At the DD-r2SCAN level, Mg on Si's site next to a vacancy of O in α-quartz SiO2 (space group P3221) (net spin 0 μB at charge 0 and 1 μB at charge -1, in a metastable form at charge 0) (remark: it has rearranged away from the named sites; one vibration describes it poorly; such values missed their lab check) shows a Huang–Rhys factor in charge state 0, starting from the geometry of charge state -1 of 93, an effective phonon energy at charge 0, 0/-1 configuration coordinate of 25 meV, a Huang–Rhys factor in charge state -1, starting from the geometry of charge state 0 of 85, an effective phonon energy at charge -1, 0/-1 configuration coordinate of 34 meV, a luminescence band width at 0 K for capture of an electron by the defect with charge 0 of 0.65 eV and an emission FWHM at 0 K for hole capture in charge state -1 of 0.70 eV.

According to RPBE on rescaled r2SCAN geometries, Brᵢ in iridium monosilicide (IrSi) (space group Pnma) (ground-state site, Br source gas: Br₂) (remark: not checked against measurements; the lowest interstitial has a host atom off its site, which may take a high barrier to reach; the small cell strains the interstitial, raising its energy) has a solution energy without ZPE correction of 5.76 eV and a solution energy with zero-point vibrational energy (ZPVE) evaluated at the r2SCAN level of 5.78 eV.

According to r2SCAN on HSE06 geometries, Al on Zr's site next to interstitial H in monoclinic ZrO2 (space group P21/c) (charge +1, spin 1/2, about C1 symmetry) (remark: a lower, rearranged state exists) has a net unpaired spin on all aluminum atoms combined of 0.00 electrons, a net unpaired spin on all hydrogen atoms combined of 0.00 electrons, a net unpaired spin on all oxygen atoms combined of 1.04 electrons and a net unpaired spin on all zirconium atoms combined of -0.04 electrons.

According to r2SCAN+rVV10 on rev-vdW-DF2 geometries, an ordered monolayer of the phosphonic acid C18H39O3P (R-PO(OH)2 → RPO3* + H2, R = octadecyl) on bare (111)-oriented iridium surface (1-molecule cell, 3.93 molecules/nm²) (remark: not checked against measurements) has a work function of the bare surface of 5.64 eV.

At the RPBE//rev-vdW-DF2 level, the ALD surface step H₂O* + Cl* → HCl* + OH* on Mo(110) with 5.3 nm⁻² of preadsorbed Cl (1.12 nm² surface supercell) (remark: not checked against measurements; the layer rearranges into a higher form than its reference, and a lower one may exist; an adsorbed state may be short-lived) shows an energy of reaction with all species adsorbed separately of 0.80 eV.

At the ωB97M-V/SMD//B3LYP-D4 level, the first intermediate in the aqueous cleavage of the Si-P bond of SiH2(OH)-PH2 (a cluster model of phosphorus-doped silicon) by NH2O⁻ (3 further explicit waters, etchant at 1 mol/L, associative path; at this point: adduct) shows a Wiberg bond index of the Si–P bond to the leaving group of 0.88, an IAO-derived charge of the silicon center of 1.02 e and a partial charge on the leaving phosphorus from intrinsic atomic orbital analysis of -0.24 e.

At the RPBE//rev-vdW-DF2 level, the reaction CH2CHCCH* → CHCHCCH* + H* on Mo/Si-terminated tetragonal MoSi2(110) shows an activation barrier relative to the adsorbed reactant of 0.68 eV and an apparent activation energy relative to the gas-phase reactant of -1.47 eV.

At the r2SCAN with semicore states level, a Zn atom (bonded to 4 O at 1.94 to 2.07 Å) (the higher in coupling of 2 such) in amorphous gallium zinc oxide with an atomic Ga:Zn ratio of 1:5 (pristine, quenched model 4) (remark: such values missed their lab check; a learned potential made the glass) shows a ⁶⁷Zn quadrupolar coupling constant C_Q of 24.7 MHz.

At the PBEsol ΔSCF on r2SCAN+rVV10 geometries level, a surface Hf atom (bonded to 4 O and 4 F; 2.4 Å below the adsorbate-free surface's top heavy atom; one of 3 alike) beside intact adsorbed Ta(NMe2)5 on monoclinic HfO₂(1̄11) fluorinated to 18.3 F atoms/nm² (coverage 0.76 × 10¹⁴ cm⁻²) (remark: its lab check passed, but had no case like this; the surface is metastable, as it has a lower form; a bond of the surface opens; less sure, as electrons probably drifted into a level that the hole pulls down; less sure for a transition metal in a compound) shows an EB(Hf 4f7/2) − EB(substrate Hf 4f7/2) of 0.69 eV.

According to RPBE on rescaled rev-vdW-DF2 geometries, a single Sc_Si defect 4.6 Å beneath the Si-terminated NiSi₂(111) surface (remark: the same calculation in rev-vdW-DF2 missed its lab check on pure metals) has a reaction energy ΔE for host + Sc(s) → Sc-substituted host + Si(s) of -0.49 eV.

At the rev-vdW-DF2 level, a lone indium adatom on otherwise adsorbate-free β-Mo₂N(001) (remark: the same calculation in r2SCAN+rVV10 missed its lab check on barriers) shows a surface migration energy by the hopping mechanism, easiest direction of 0.516 eV.

According to transition-state theory on r2SCAN+rVV10, the etch step Cl2(g) → Cl (on a further Si and a further Si) + Cl (on the site's own Si), with the surface's Si-Si parted (the first reaction of Cl2 near the Si-Si back bond of (*Si)2SiF2; once the site has reacted with 1 F2) on F-terminated Si(100)-(2×1) (one F per dimer atom) (1.18 nm² supercell) (remark: this method missed its lab check on barriers; a lower path may exist; another bond may react more easily) has a log10 of the reaction rate per free site in s⁻¹ from the gas phase at 1 Torr and 25 °C of -0.7, a log10 of the reaction rate per free site in s⁻¹ from the gas phase at 1 Torr and 250 °C of 0.5, a log10 of the reaction rate per free site in s⁻¹ from the gas phase at 1 Torr and 600 °C of 1.3, a log10 k (k in s⁻¹, reaction from the adsorbed state, 25 °C) of 5.7 and a log10 k (k in s⁻¹, reaction from the adsorbed state, 250 °C) of 8.2.

According to PBEsol on rescaled r2SCAN geometries, an excess fluorine atom in a-TiN (no ZPVE, mean of per-cell values) (remark: not checked against measurements; the glass itself settled at a site, which makes this unsure; a most stable site has a host atom moved to another place, and a lower one may have been missed; a cell of the glass isn't fully settled; the settled glass's own saddles weren't calculated, which makes the barrier unsure; for H in metallic glasses such barriers are mostly above the measured ones; a learned potential made the glass) has an Ea for diffusion of 3.34 eV.

At the DD-PBE0 on HSE06 geometries level, the In_Ga–Li_Ga center in gallium mononitride (GaN) (q = -1, S = 1/2, approximate Cs symmetry) shows a net unpaired spin on all gallium atoms combined of -0.02 electrons, a net unpaired spin on all indium atoms combined of 0.00 electrons, a net unpaired spin on all lithium atoms combined of 0.02 electrons and a net unpaired spin on all nitrogen atoms combined of 1.00 electrons.

According to GGA-PBEsol, an isolated Mo adatom on 2 ML of pseudomorphic Ag on Pt(111) (remark: the same calculation in r2SCAN+rVV10 missed its lab check on metal adatoms; the added element's arrangement is assumed) has an adatom adsorption energy, E_ads = E(slab+atom) − E(slab) − E(atom) of -2.326 eV.

According to HSE06 on r2SCAN geometries, a Ga atom (bonded to 5 O; 3.63 Å from the defect) at an O vacancy holding one H (charge +1; as H on metal; the missing O was bonded to 1 Ga and 2 Zn; nearest metals Ga at 1.7 Å, Zn at 1.9 Å, Zn at 3.3 Å, Zn at 3.3 Å and Ga at 3.3 Å) in amorphous gallium zinc oxide with an atomic Ga:Zn ratio of 1:2 (remark: such values missed their lab check; a learned potential made the glass) has a ⁷¹Ga quadrupole coupling constant (C_Q) of -11.6 MHz.

At the r2SCAN with semicore states level, an In atom (bonded to 5 O at 2.02 to 2.36 Å) in amorphous In-Ga-Zn oxide (In:Ga:Zn = 4:1:1) (defect-free, quenched sample 6) (remark: such values missed their lab check, which had only other elements; a learned potential made the glass; the sign means little, as η is near 1) shows a nuclear quadrupole interaction constant C_Q(¹¹⁵In) of -264 MHz.

According to optB88-vdW//rev-vdW-DF2, RhO(cod) adsorbed on Rh(100) (cod: 1,5-cyclooctadiene) (remark: the same calculation in rev-vdW-DF2 missed its lab check) has an energy of formation from Rh(s), CH₄(g), H₂O(g) and H₂(g) of 6.44 eV.

At the r2SCAN+rVV10 + harmonic transition-state theory on rescaled rev-vdW-DF2 geometries and vibrations level, outward migration of atomic boron at the silicon-terminated (101̄2) surface of NbSi₂ (1.0 B/nm², most stable site at 2.15–4.3 Å depth → most stable site at depth ≤ 2.15 Å) (remark: not checked against measurements; the saddle leads to a state with a displaced host atom) shows a log10 k (k in s⁻¹) at 200 °C of -1.6, a log10 k (k in s⁻¹) at 300 °C of 1.0 and a log10 k (k in s⁻¹) at 400 °C of 2.8.

At the HSE06//r2SCAN+rVV10 level, the removal of one surface atom as CF4(g) on diamond(111), with one H on each top C atom, after replacing 13.7 H per nm² by F (surface unit cell of 0.88 nm²) (remark: not checked against measurements; an upper bound) shows an E_rem, lowest value among the sites found, any ligands sourced from the surface of 7.42 eV.

At the HSE level, Moᵢ in ordered Mg₀.₂₅Zn₀.₇₅Se (space group P4̄3m) (alloy with ordered site occupancies) shows a nearest-neighbor Mo-Se distance (charge state +3) of 2.69 Å, a nearest-neighbor Mo-Zn distance (charge state +2) of 2.69 Å, a nearest-neighbor Mo-Zn distance (charge state +1) of 2.61 Å and a nearest-neighbor Mo-Zn distance (charge state 0) of 2.60 Å.

According to HSE, the Al_Si–Al_Si center in sinoite (disilicon dinitride oxide) (charge -1, spin 1/2, about C1 symmetry, nucleus: O with 1 Si at 1.59 Å and 1 Al at 1.70 Å, 2.81 Å from the atom with the most spin) has a ¹⁷O A-tensor eigenvalue of smallest magnitude of -7.68 MHz, an intermediate-magnitude principal value of the ¹⁷O hyperfine tensor of -7.83 MHz, a ¹⁷O A-tensor eigenvalue of largest magnitude of -15.6 MHz and a core contribution to the ¹⁷O Fermi contact term of 1.83 MHz.

According to LAK on r2SCAN geometries, an In atom (bonded to 6 O at 2.09 to 2.39 Å) in In₂O₃ in the amorphous state (pristine, quenched model 5) (remark: such values missed their lab check, which had only other elements; a learned potential made the glass) has a nuclear quadrupole interaction constant C_Q(¹¹⁵In) of -191 MHz.

At the optB88-vdW//rev-vdW-DF2 level, the reaction Hf(CH3)2Cp2(g) + SiCl4(g) + 9 H2(g) → HfSi(s) + 9/2 C2H4(g) + 3 CH4(g) + 4 HCl(g) (remark: this method missed its lab check, putting depositions too far uphill) shows a reaction energy (electronic) of 1.26 eV, a Gibbs free energy change at 200 °C for gaseous reactants and products each at 1 bar of 0.97 eV, a Gibbs free energy change at 300 °C for gaseous reactants and products each at 1 bar of 0.71 eV and a Gibbs free energy change at 400 °C for gaseous reactants and products each at 1 bar of 0.48 eV.

According to HSE, the Ga_Zn–v_In center in indium gallium zinc oxide (InGaZnO₄) (space group P2/m) (ordered cation arrangement, at the In site with 6 O nearest neighbours, mean distance 2.19 Å, net magnetization 1 μB in charge state +1 and 2 μB in charge state 0, metastable structure in charge state +1) (remark: may be a broken-symmetry spin state; one charge is never the lowest (negative U); the same atoms are lower as another defect) has a configuration-coordinate difference ΔQ between the q = +1 and q = 0 equilibrium geometries of 3.37 amu^½ Å and a maximum atomic displacement between charge states +1 and 0 of 0.21 Å.

According to r2SCAN+rVV10, tetragonal (P42/nmc) Hf0.25Zr0.75O2 with Ca on 6.25% of the cation sites and compensating vacancies on 3.12% of the O sites (stress-free, one quasi-random Zr23Hf7Ca2O62 cell) (remark: the tetragonal cell is distorted, and is tetragonal only on average) has a CN_eff(O) of 3.5 and an average bond length of O of 2.153 Å.

At the r²SCAN level, the Si_Ga–Oᵢ center in monoclinic gallium sesquioxide (defect charge +1, pair on 4-fold Ga and 3-fold O sites, point group Cs) shows an average distance between the defect Si atom and 4 neighboring O atoms of 1.636 Å, an O–O bond length at the defect of 1.432 Å and a total magnetic moment (spin contribution) of 0 μB.

According to ωB97X-D3(BJ), the reactant complex of the gas-phase reaction Rh(Me-amd)(CO) + CH₄ → RhH(Me-amd)(CH₃)(CO) (oxidative addition) (singlet; Me-amd: N,N'-dimethylacetamidinate) has a scissile C–H bond distance of 1.13 Å, a C–H Mayer BO (bond cleaved in the reaction) of 0.85, a Rh-C bond distance (bond that forms during the reaction) of 2.42 Å, a Mayer bond order for the rhodium–carbon bond established in the course of the reaction of 0.23, a Rh-H bond distance (bond that forms during the reaction) of 1.91 Å and a Mayer bond order for the rhodium–hydrogen bond established in the course of the reaction of 0.19.

According to r2SCAN+rVV10, hydroxylated bixbyite Y2O3(111), with 3.1 bridging OH per nm², after replacing 1.0 OH per nm² by Br (1.94 nm² cell) has a VBM of the upper half of the slab vs. vacuum of -5.89 eV and a lowest unoccupied state in the upper half of the slab, referenced to the vacuum level of -1.61 eV.

According to HSE, Ni_Al in sapphire (aluminum(III) oxide) (charge 0, spin 1/2, about C1 symmetry, nucleus: O with 3 Al at 1.84 to 1.94 Å and 1 Ni at 1.94 Å, 1.94 Å from the atom with the most spin) (remark: the sign means little, as η is near 1) has a ¹⁷O quadrupolar coupling constant CQ of -3.29 MHz and an EFG asymmetry (Vxx − Vyy)/Vzz of 0.99.

According to r2SCAN-D4//ωB97X-D3(BJ), the product complex of the gas-phase protolysis Sc(acac)3 + HCl → Sc(acac)2Cl + Hacac (singlet; Hacac: acetylacetone (enol), acac: acetylacetonate) (remark: not checked against measurements) has a H(298 K) − ΣH(free reactants, 298 K) of -39.0 kJ/mol.

At the ωB97M-V/C-PCM//B3LYP-D4 level, the cleavage of the Ge–Ge bond in the Ge cluster model GeH₂(GeH₃)-GeH₃ by aqueous OH⁻ (etchant 1 mol dm⁻³, 1 additional explicit solvent water, direct route with no adduct) (remark: this method missed its lab check; the change with temperature is unreliable; with so few waters the barrier may be far off; ωB97M-V's barriers for Ge and SiGe are far above those from measured etch rates) shows a log10 of the Eyring rate constant per bond (s⁻¹) at 80 °C and 1 M etchant of 0.9.